DFT results

## hydroxylated ZrO2(-111) in the monoclinic phase, with 4.5 bridging OH/nm², reaction O-H* + HfCl4 → O-HfCl3* + HCl at a full inhibitor layer of trimethoxy(propyl)silane (bound by Si(nPr)(OMe)3 + H* → SiC5H13O2* + CH4O; 2.3 per nm²), surface cell area 1.33 nm², p = 10 Pa
transition-state theory on rev-vdW-DF2//r2SCAN+rVV10 results
remark: not checked against measurements; other bonds change too; with estimated vibrations
kB T² d ln k/dT for the reaction from the adsorbed state at 250 °C: 1.26 eV
log10 of the forward rate constant from the adsorbed state (s⁻¹) at 250 °C: -0.8
decadic logarithm of the reverse reaction rate constant, k in s⁻¹, at 250 °C: 11.3
log10 of the probability of reaction per gas-surface collision at 250 °C: -15.3

## W (110), bare, reaction Hf(NEtMe)4 → C12H31HfN4* + H* (by C-H scission; Hf(NEtMe)4 = tetrakis(ethylmethylamido)hafnium) at a full inhibitor layer of 3-hexyne (bound by hexyne → C6H9* + ½ H2; 3.4 per nm²), less one molecule per cell,, surface cell area 1.48 nm², p = 10 Pa
transition-state theory on r2SCAN+rVV10 results
remark: not checked against measurements; with estimated vibrations
kB T² d ln k/dT for the reaction from the adsorbed state at 250 °C: 0.50 eV
log10 of the prefactor of the reaction from the adsorbed state in s⁻¹ at 250 °C: 9.4
log10 of the forward rate constant from the adsorbed state (s⁻¹) at 250 °C: 4.6
decadic logarithm of the reverse reaction rate constant, k in s⁻¹, at 250 °C: 0.6
log10 of the probability of reaction per gas-surface collision at 250 °C: -7.3

## a-Al2O3 with an OH site density of 7.2 sites/nm², reaction O-H* + SiMe2(tBu)(NMe2) → O-SiMe2(tBu)* + HNMe2 (SiMe2(tBu)(NMe2) = (tert-butyl)(dimethylamino)dimethylsilane), surface cell area 1.11 nm², p = 10 Pa
transition-state theory on rev-vdW-DF2//r2SCAN+rVV10 results
remark: this method missed its lab check on sticking probabilities; one patch of a glass that a learned potential made; the saddle may be that of another motion; the slab has a lower form
kB T² d ln k/dT for the reaction from the adsorbed state at 250 °C: 1.30 eV
log10 of the forward rate constant from the adsorbed state (s⁻¹) at 250 °C: -1.5
decadic logarithm of the reverse reaction rate constant, k in s⁻¹, at 250 °C: -5.0
log10 of the probability of reaction per gas-surface collision at 250 °C: -12.0

## a-HfO2 with an OH site density of 6.7 sites/nm², reaction O-H* + Ru(EtCp)2 → O-Ru(EtCp)* + EtCpH (Ru(EtCp)2 = bis(ethylcyclopentadienyl)ruthenium) at a full inhibitor layer of trimethoxy(propyl)silane (bound by Si(nPr)(OMe)3 + H* → SiC5H13O2* + CH4O; 2.5 per nm²), surface cell area 1.19 nm², p = 10 Pa
transition-state theory on r2SCAN+rVV10 results
remark: not checked against measurements; from a constrained structure, not a true saddle; one patch of a glass that a learned potential made; with estimated vibrations
kB T² d ln k/dT for the reaction from the adsorbed state at 250 °C: 4.62 eV
log10 of the prefactor of the reaction from the adsorbed state in s⁻¹ at 250 °C: 12.5
log10 of the forward rate constant from the adsorbed state (s⁻¹) at 250 °C: -32.0
log10 of the probability of reaction per gas-surface collision at 250 °C: -44.2

## Mo (110), bare, reaction SiMe2(NMe2)2 → C6H17N2Si* + H* (by C-H scission; SiMe2(NMe2)2 = bis(dimethylamino)dimethylsilane), surface cell area 1.12 nm², p = 10 Pa
transition-state theory on optB88-vdW//r2SCAN+rVV10 results
remark: r2SCAN+rVV10 missed its lab check on sticking probabilities; crowded by its periodic images; with estimated vibrations
kB T² d ln k/dT for the reaction from the adsorbed state at 250 °C: 0.19 eV
log10 of the forward rate constant from the adsorbed state (s⁻¹) at 250 °C: 11.4

## Ru (0001), bare, reaction WCl5 → WCl3* + Cl* + Cl* (in which further bonds part too), surface cell area 1.01 nm², p = 10 Pa
transition-state theory on r2SCAN+rVV10 results
remark: this method missed its lab check on sticking probabilities
kB T² d ln k/dT for the reaction from the adsorbed state at 250 °C: 0.18 eV
log10 of the prefactor of the reaction from the adsorbed state in s⁻¹ at 250 °C: 12.8
log10 of the forward rate constant from the adsorbed state (s⁻¹) at 250 °C: 11.0
log10 of the probability of reaction per gas-surface collision at 250 °C: 0.0

## amorphous SiO2 with 4.1 OH per nm², reaction O-H* + Ru(C6H6)(chd) → O-Ru(C6H6)(chd·H)* (Ru(C6H6)(chd) = (benzene)(1,3-cyclohexadiene)ruthenium) at a full inhibitor layer of (dimethylamino)trimethylsilane (bound by SiMe3(NMe2) + H* → SiC3H9* + C2H7N; 2.8 per nm²), less one molecule per cell,, 1.45 nm² cell, gas at 10 Pa
transition-state theory on HSE06-D3(BJ)//r2SCAN+rVV10 results
remark: not checked against measurements; an unconfirmed saddle; one patch of a glass that a learned potential made; the slab has a lower form; with estimated vibrations
kB T² d ln k/dT for the reaction from the adsorbed state at 250 °C: 1.45 eV
log10 of the forward rate constant from the adsorbed state (s⁻¹) at 250 °C: -1.5
decadic logarithm of the reverse reaction rate constant, k in s⁻¹, at 250 °C: 8.0
lg(rf / s⁻¹) per site, reverse reaction excluded, T = 250 °C: -9.1

## amorphous Si3N4 surface with 4.3 NH2 nm⁻² and 4.3 NH nm⁻², reaction APTES → C9H22NO3Si* + H* (by N-H scission, opening one of the surface's Si-N bonds; APTES = (3-aminopropyl)triethoxysilane), surface cell area 1.16 nm², p = 10 Pa
transition-state theory on ωB97M-V//r2SCAN+rVV10 results
remark: r2SCAN+rVV10 missed its lab check on sticking probabilities; crowded by its periodic images; its edge-sharing tetrahedra may be unusually reactive; one patch of a glass that a learned potential made; the slab has a lower form
kB T² d ln k/dT for the reaction from the adsorbed state at 250 °C: 1.39 eV
log10 of the forward rate constant from the adsorbed state (s⁻¹) at 250 °C: 0.5
decadic logarithm of the reverse reaction rate constant, k in s⁻¹, at 250 °C: 0.9
lg(rf / s⁻¹) per site, reverse reaction excluded, T = 250 °C: -3.4

## clean TiN (100) facet, reaction Ru(chd)(CO)3 → Ru(chd)(CO)2* + CO* (Ru(chd)(CO)3 = tricarbonyl(1,3-cyclohexadiene)ruthenium) at a full inhibitor layer of acetic acid (bound by AcOH → C2H3O2* + ½ H2; 5.6 per nm²), surface cell area 1.78 nm², p = 10 Pa
transition-state theory on rev-vdW-DF2//r2SCAN+rVV10 results
remark: not checked against measurements; from a constrained structure, not a true saddle; its electronic state is in doubt; with estimated vibrations
kB T² d ln k/dT for the reaction from the adsorbed state at 250 °C: 3.74 eV
log10 of the forward rate constant from the adsorbed state (s⁻¹) at 250 °C: -24.7

## Cu2O(100) with 5.6 bridging OH per nm² (a model of copper's native oxide), reaction Ru(EtCp)2 → C14H17Ru* + H* (by C-H scission, and then H2O leaves to the gas; Ru(EtCp)2 = bis(ethylcyclopentadienyl)ruthenium) at a full inhibitor layer of bis(dimethylamino)dimethylsilane (bound by SiMe2(NMe2)2 + H* → SiC4H12N* + C2H7N; 1.4 per nm²), 1.43 nm² cell, gas at 10 Pa
transition-state theory on HSE06-D3(BJ)//r2SCAN+rVV10 results
remark: not checked against measurements; with estimated vibrations
kB T² d ln k/dT for the reaction from the adsorbed state at 250 °C: 1.53 eV
log10 of the forward rate constant from the adsorbed state (s⁻¹) at 250 °C: -1.8
decadic logarithm of the reverse reaction rate constant, k in s⁻¹, at 250 °C: 10.4
Ea for desorption of the gaseous product (Arrhenius, 250 °C): 0.72 eV
lg(k_des/s⁻¹) for gaseous product desorption, T = 250 °C: 9.5
log10 of the probability of reaction per gas-surface collision at 250 °C: -13.1

## Cu (111), bare, reaction SiMe2(C2H4CF3)(NMe2) → C7H15F3NSi* + H* (by C-H scission; SiMe2(C2H4CF3)(NMe2) = (dimethylamino)dimethyl(3,3,3-trifluoropropyl)silane), surface cell area 0.88 nm², p = 10 Pa
transition-state theory on rev-vdW-DF2//r2SCAN+rVV10 results
remark: this method missed its lab check on sticking probabilities; crowded by its periodic images
kB T² d ln k/dT for the reaction from the adsorbed state at 250 °C: 0.76 eV
log10 of the forward rate constant from the adsorbed state (s⁻¹) at 250 °C: 6.0
decadic logarithm of the reverse reaction rate constant, k in s⁻¹, at 250 °C: 11.4
log10 of the probability of reaction per gas-surface collision at 250 °C: -6.4

## AlN(0001), with NH2 on three in four of the top Al atoms and NH3 on the rest, reaction N-H* + Ru(EtCp)(dmpd) → N-Ru(EtCp)* + Hdmpd (Ru(EtCp)(dmpd) = (2,4-dimethylpentadienyl)(ethylcyclopentadienyl)ruthenium), 1.00 nm² cell, gas at 10 Pa
transition-state theory on rev-vdW-DF2//r2SCAN+rVV10 results
remark: this method missed its lab check on sticking probabilities; a higher saddle may lie on the way; crowded by its periodic images; the polar slab has an unscreened field
kB T² d ln k/dT for the reaction from the adsorbed state at 250 °C: 2.64 eV
log10 of the forward rate constant from the adsorbed state (s⁻¹) at 250 °C: -12.7
decadic logarithm of the reverse reaction rate constant, k in s⁻¹, at 250 °C: 7.1
log10 of the probability of reaction per gas-surface collision at 250 °C: -24.9

## bare C54-TiSi2(001), reaction Ru(dmbd)(CO)3 → Ru(dmbd)(CO)2* + CO* (Ru(dmbd)(CO)3 = tricarbonyl(2,3-dimethylbutadiene)ruthenium), 1.57 nm² cell, gas at 10 Pa
transition-state theory on rev-vdW-DF2//r2SCAN+rVV10 results
remark: this method missed its lab check on sticking probabilities; other bonds change too; the slab has a lower form
kB T² d ln k/dT for the reaction from the adsorbed state at 250 °C: 0.46 eV
log10 of the forward rate constant from the adsorbed state (s⁻¹) at 250 °C: 8.0
decadic logarithm of the reverse reaction rate constant, k in s⁻¹, at 250 °C: 8.2
lg(rf / s⁻¹) per site, reverse reaction excluded, T = 250 °C: 4.1